{"formula": "Hg1 Pd1 Ta1", "sg": "P4/nmm, tetragonal", "xc": "HSE06", "density of states within about 0.2 eV of the Fermi level [states/eV per atom]": 0.323}
{"formula": "silver cyanide (AgCN)", "sg": "R3m, rhombohedral", "xc": "HSE06+D3", "computed band gap [eV]": 4.69}
{"formula": "C3 In5 N1", "sg": "P63mc, hexagonal", "xc": "PET-MAD-S 1.6 (machine-learned potential)", "energy of formation [eV per atom]": 0.67}
{"formula": "Mg1 Sc1 Sn2", "sg": "P4/mmm, tetragonal", "xc": "r2SCAN", "remark": "doubtful", "mean Fermi velocity [10⁵ m/s]": 6.331}
{"formula": "Ca1 Cd3 O4", "sg": "Pmmm, orthorhombic", "xc": "r2SCAN", "lowest optical phonon at the zone centre (negative if imaginary) [cm⁻¹]": 102.4}
{"formula": "Ca1 Fe1 O1 S1", "sg": "P21, monoclinic", "case": "-2.4% biaxial strain in the (100) plane", "xc": "PBEsol+DMFT", "largest lasting moment of a d shell in the paramagnet [μB]": 3.774, "largest instantaneous moment of a d shell [μB]": 3.807}
{"formula": "SiF4", "sg": "I-43m", "case": "at 2 GPa", "xc": "HSE06+D3", "computed band gap [eV]": 10.32}
{"formula": "Mg1 S8 Zn7", "sg": "P3m1, trigonal", "xc": "PBEsol", "volume [Å³ per atom]": 19.6}
{"formula": "Hg1 K2 S4 Si1", "sg": "I-42m, tetragonal", "xc": "PET-OMat-S (machine-learned potential)", "energy of formation [eV per atom]": -0.76}
{"formula": "CaCo2As2", "sg": "P-3m1", "xc": "r2SCAN", "density [g/cm³]": 5.872, "mean distance to the nearest neighbour [Å]": 2.406, "lattice constant a [Å]": 3.861, "lattice constant c [Å]": 6.743, "mean distance from the Co site to its 4 nearest neighbours [Å]": 2.294}
{"formula": "Ga1 Mg2 Pt1 Sr1", "sg": "I4mm, tetragonal", "xc": "HSE06", "computed band gap [eV]": 0.00}
{"formula": "La3YIn4O12", "sg": "Pm", "xc": "SevenNet-0 (machine-learned potential)", "shear modulus (Hill average) [GPa]": 50.69, "Young's modulus (Hill average) [GPa]": 135.4, "highest zone-centre vibration of the computed cell [cm⁻¹]": 562.3, "energy of mixing from LaInO3 and YInO3 in the Pnma structure [meV/atom]": 4.511, "Poisson's ratio (Hill average)": 0.335, "longitudinal speed of sound in a polycrystal [km/s]": 5.504}
{"formula": "Ge3Si", "sg": "R3m", "case": "+2% biaxial strain in the (0001) plane", "xc": "GW (G₀W₀@HSE06)", "computed band gap [eV]": 0.79}
{"formula": "Cu7Ga", "sg": "Fm-3m", "xc": "PBEsol", "energy of formation [eV per atom]": -0.06}
{"formula": "In1 Sc1 Zn2", "sg": "P4/mmm, tetragonal", "xc": "PBEsol", "remark": "without LO-TO splitting", "top optical phonon [cm⁻¹]": 243}
{"formula": "Ba2 Cu1 Li1 O4", "sg": "P4/mmm, tetragonal", "xc": "RPA@r²SCAN", "energy of formation [eV per atom]": -2.03}